Relaxed structures from a DFT study of Sb on Ge's site next to Sn on Ge's site in Ge (Fd-3m); at the measured lattice

They can include metastable forms, forms that only their symmetry keeps from distorting, and reference structures, such as a clean host or a free molecule. Many lattices were held, and may come from another functional. Learned potentials proposed many of the starting structures, and made any amorphous part.

A supercell with the defect (214 Ge, 1 Sb and 1 Sn atoms, charge +1), relaxed in r2SCAN:
216
Lattice="-16.9712 0.0001 0 -0.0001 16.9732 0 0 0 -16.9735" pbc="T T T"
Ge -16.293 0.71 -16.293
Ge -10.609 0.706 -16.282
Ge -4.938 0.705 -16.278
Ge -7.776 3.539 -16.273
Ge -2.124 3.54 -16.271
Ge -13.44 3.559 -16.29
Ge -16.268 6.368 -16.269
Ge -10.609 6.376 -16.278
Ge -4.949 6.366 -16.269
Ge -13.439 9.193 -16.268
Ge -7.775 9.191 -16.271
Ge -2.122 9.194 -16.268
Ge -16.266 12.021 -16.265
Ge -10.605 11.994 -16.293
Ge -4.947 12.019 -16.269
Ge -7.756 14.847 -16.29
Ge -2.123 14.848 -16.268
Ge -13.435 14.852 -16.271
Ge -12.021 2.15 -14.895
Ge -6.344 2.13 -14.871
Ge -0.713 2.126 -14.858
Ge -14.853 4.957 -14.857
Ge -9.185 4.971 -14.871
Ge -3.532 4.957 -14.859
Ge -12.021 7.783 -14.857
Ge -6.358 7.783 -14.859
Ge -0.707 7.782 -14.856
Ge -14.851 10.609 -14.854
Ge -9.188 10.602 -14.858
Ge -3.533 10.609 -14.856
Ge -12.02 13.397 -14.892
Ge -6.358 13.434 -14.857
Ge -0.707 13.436 -14.854
Ge -14.89 16.268 -14.892
Ge -9.165 16.267 -14.895
Ge -3.532 16.267 -14.857
Ge -7.743 0.69 -13.47
Ge -13.541 0.808 -13.542
Ge -10.624 3.572 -13.47
Ge -10.507 14.746 -13.542
Ge -2.123 0.708 -13.441
Ge -4.941 3.541 -13.441
Ge -16.29 3.56 -13.441
Ge -13.443 6.372 -13.443
Ge -7.774 6.374 -13.441
Ge -2.127 6.374 -13.441
Ge -16.268 9.193 -13.439
Ge -10.606 9.192 -13.441
Ge -4.941 9.188 -13.441
Ge -13.435 12.017 -13.435
Ge -7.755 11.997 -13.441
Ge -2.123 12.019 -13.439
Ge -4.943 14.844 -13.443
Ge -16.27 14.852 -13.435
Ge -9.068 2.247 -12.13
Sn -12.129 16.158 -12.127
Ge -3.529 2.127 -12.027
Ge -14.892 2.15 -12.025
Ge -12.02 4.971 -12.023
Ge -6.335 4.98 -12.031
Ge -0.721 4.966 -12.024
Ge -14.853 7.783 -12.024
Ge -9.187 7.786 -12.027
Ge -3.53 7.785 -12.027
Ge -12.023 10.6 -12.026
Ge -6.349 10.595 -12.024
Ge -0.721 10.594 -12.025
Ge -14.89 13.397 -12.022
Ge -9.164 13.395 -12.025
Ge -3.532 13.434 -12.024
Ge -6.344 16.268 -12.023
Ge -0.716 16.264 -12.026
Ge -16.28 0.705 -10.609
Ge -4.935 0.708 -10.607
Ge -2.123 3.54 -10.607
Ge -13.468 3.571 -10.626
Ge -7.731 3.584 -10.594
Ge -16.277 6.376 -10.609
Ge -10.606 6.38 -10.607
Ge -4.937 6.378 -10.606
Ge -13.441 9.192 -10.606
Ge -7.775 9.192 -10.607
Ge -2.128 9.187 -10.606
Ge -16.293 11.994 -10.603
Ge -10.609 12.007 -10.609
Ge -4.939 12.01 -10.609
Ge -7.744 14.82 -10.626
Ge -2.124 14.846 -10.606
Sb -10.534 0.78 -10.539
Ge -13.544 14.743 -10.502
Ge -6.346 2.123 -9.195
Ge -0.712 2.125 -9.192
Ge -14.866 4.969 -9.189
Ge -9.192 4.968 -9.195
Ge -3.533 4.955 -9.193
Ge -12.024 7.785 -9.19
Ge -6.36 7.783 -9.193
Ge -0.713 7.783 -9.191
Ge -14.856 10.601 -9.191
Ge -9.189 10.603 -9.192
Ge -3.532 10.603 -9.191
Ge -12.024 13.393 -9.165
Ge -6.346 13.421 -9.189
Ge -0.714 13.431 -9.191
Ge -14.894 16.264 -9.165
Ge -3.53 16.264 -9.19
Ge -12.124 2.243 -9.07
Ge -9.071 16.163 -9.07
Ge -2.124 0.707 -7.774
Ge -16.272 3.537 -7.776
Ge -4.945 3.541 -7.773
Ge -13.439 6.372 -7.775
Ge -7.773 6.37 -7.773
Ge -2.123 6.365 -7.776
Ge -16.27 9.19 -7.774
Ge -10.608 9.192 -7.774
Ge -4.95 9.193 -7.776
Ge -13.443 11.995 -7.753
Ge -7.778 12.016 -7.776
Ge -2.125 12.017 -7.774
Ge -16.292 14.844 -7.753
Ge -4.943 14.848 -7.775
Ge -13.469 0.686 -7.743
Ge -7.732 0.722 -7.732
Ge -10.592 3.583 -7.732
Ge -10.629 14.818 -7.743
Ge -3.533 2.124 -6.363
Ge -6.362 4.953 -6.364
Ge -0.71 4.954 -6.362
Ge -14.854 7.782 -6.361
Ge -9.19 7.782 -6.363
Ge -3.535 7.78 -6.364
Ge -12.022 10.594 -6.35
Ge -6.361 10.606 -6.362
Ge -0.709 10.607 -6.363
Ge -14.855 13.432 -6.359
Ge -3.534 13.433 -6.361
Ge -0.722 16.265 -6.35
Ge -14.866 2.128 -6.348
Ge -9.192 2.122 -6.348
Ge -12.027 4.978 -6.339
Ge -9.187 13.421 -6.348
Ge -12.022 16.266 -6.345
Ge -6.337 16.261 -6.339
Ge -16.276 0.704 -4.939
Ge -10.607 0.707 -4.935
Ge -4.938 0.709 -4.937
Ge -13.439 3.539 -4.942
Ge -7.774 3.541 -4.944
Ge -2.123 3.538 -4.949
Ge -16.268 6.365 -4.948
Ge -10.605 6.377 -4.937
Ge -4.949 6.366 -4.949
Ge -13.442 9.187 -4.94
Ge -7.777 9.192 -4.949
Ge -2.123 9.192 -4.948
Ge -16.27 12.017 -4.945
Ge -10.61 12.01 -4.939
Ge -4.95 12.019 -4.948
Ge -13.444 14.843 -4.941
Ge -7.776 14.848 -4.942
Ge -2.129 14.846 -4.94
Ge -12.024 2.127 -3.531
Ge -6.36 2.124 -3.535
Ge -0.713 2.127 -3.533
Ge -14.854 4.956 -3.535
Ge -9.19 4.955 -3.535
Ge -3.534 4.954 -3.537
Ge -12.023 7.784 -3.533
Ge -6.361 7.781 -3.537
Ge -0.708 7.781 -3.536
Ge -14.853 10.607 -3.534
Ge -9.188 10.603 -3.533
Ge -3.534 10.608 -3.536
Ge -12.022 13.433 -3.533
Ge -6.359 13.433 -3.535
Ge -0.708 13.434 -3.534
Ge -14.854 16.266 -3.533
Ge -9.188 16.264 -3.531
Ge -3.532 16.264 -3.533
Ge -13.441 0.708 -2.122
Ge -7.774 0.707 -2.123
Ge -2.128 0.708 -2.127
Ge -16.269 3.539 -2.123
Ge -10.607 3.54 -2.122
Ge -4.949 3.539 -2.123
Ge -13.441 6.373 -2.127
Ge -7.776 6.366 -2.123
Ge -2.123 6.366 -2.122
Ge -16.268 9.193 -2.12
Ge -10.606 9.187 -2.127
Ge -4.949 9.193 -2.122
Ge -13.44 12.018 -2.12
Ge -7.775 12.018 -2.123
Ge -2.122 12.019 -2.12
Ge -16.268 14.848 -2.12
Ge -10.607 14.846 -2.122
Ge -4.942 14.847 -2.127
Ge -14.854 2.126 -0.714
Ge -9.188 2.126 -0.714
Ge -3.531 2.128 -0.715
Ge -12.021 4.965 -0.722
Ge -6.359 4.956 -0.712
Ge -0.707 4.954 -0.71
Ge -14.852 7.782 -0.709
Ge -9.187 7.784 -0.715
Ge -3.533 7.782 -0.71
Ge -12.022 10.594 -0.722
Ge -6.36 10.608 -0.71
Ge -0.707 10.609 -0.708
Ge -14.851 13.436 -0.708
Ge -9.189 13.433 -0.714
Ge -3.533 13.435 -0.709
Ge -12.024 16.264 -0.717
Ge -6.35 16.266 -0.722
Ge -0.721 16.265 -0.722
